Calculated properties

HfSe4Ti [Imma] | HISS | computed band-gap energy: 0.49 eV
As7Ga6In [I-4m2], substitutional Ge impurity at the As site (site 4 of 4), 1 out of 35 | r2SCAN+SOC (remark: doubtful: it includes the strain energy of another functional's geometry) | ΔE_sub: 1.36 eV
Hf3PtS4Te4 [P2/m], sheet, 2-layer | r2SCAN+D3(BJ) | computed band-gap energy: 0.00 eV
MoSSe, Cl substituting for S in a sheet, 1 in 12 | PBEsol (remark: doubtful) | ΔE_sub: 1.15 eV
In2TaTi3 (110) [P4/mmm], film thickness 7.0 Å | WC | density of states N(E) averaged over approximately EF ± 0.2 eV: 1.376 states/eV per atom
AlC2GaLu2 [Pm] | r2SCAN+SOC | density of states N(E) averaged over approximately EF ± 0.4 eV: 0.108 states/eV per atom
GeBiGaTe4 [C2/m] | rVV10 | wavenumber of the lowest-lying optical phonon at the Brillouin zone centre (negative if imaginary): -54.65 cm⁻¹
MgMn6P4 [P-6m2], neutral P monovacancy (9-fold site), supercell size: 33 atoms | PBEsol | density of states N(E) averaged over approximately EF ± 0.4 eV: 0.879 states/eV per atom | electron spin polarization in an energy window around EF: -6.06 % | total spin magnetic moment of the cell: 22.5 μ_B | largest local magnetic moment (spin contribution): 1.514 μ_B
CrB-type scandium monosilicide, substitutional Ca impurity at the Sc site, 1 out of 14 | PBEsol | density of states N(E) averaged over approximately EF ± 0.4 eV: 0.527 states/eV per atom
rhombohedral lithium metaniobate [R3c], substitutional Ge impurity at the Nb site, 1 out of 8 | r2SCAN | total spin magnetic moment of the cell: 1 μ_B | largest local magnetic moment (spin contribution): 0.248 μ_B
GeNi6Pt [P-6m2], neutral H at an interstitial site, supercell size: 24 atoms | MS-PBEl | density of states N(E) averaged over approximately EF ± 0.4 eV: 0.994 states/eV per atom | electron spin polarization in an energy window around EF: -41.76 % | largest local magnetic moment (spin contribution): 0.579 μ_B
cubic potassium metatantalate, substitutional Zn impurity at the Ta site, 1 out of 8 | PBEsol0 (remark: doubtful) | total spin magnetic moment of the cell: 0.250 μ_B | largest local magnetic moment (spin contribution): 0.025 μ_B
K5AuCl4 [C2/m], (010) surface, 8.9 Å film | HSE06 | IP: 5.10 eV
YVO3 [Pnma], Br substituting for O (4-fold site), 1 in 24 | PBEsol | ΔE_sub: 6.00 eV
Ag2CdGeSe3Te [Cm] | r2SCAN+SOC (remark: doubtful: it includes the strain energy of another functional's geometry) | formation enthalpy: -0.32 eV per atom
Br6CsSbSn (11-20) [P312], film thickness 7.4 Å | PBEsol | IP: 6.33 eV